Simulation summary

Crystal	Space group	Method	m*_DOS,e [m_0]	Lightest principal electron mass [m_0]	Electron effective mass in the heaviest direction [m_0]	Splitting between the lowest and next conduction bands at the conduction band minimum [eV]	Valence-band DOS effective mass [m_0]	Hole effective mass in the lightest direction [m_0]
orthorhombic BeGeN₂	Pna2₁	r²SCAN	0.36	0.33	0.42	1.47	1.53	0.80
orthorhombic BrCoS	Pmmn	r²SCAN+rVV10	1.68	0.27	4.42	0.48	1.56	0.10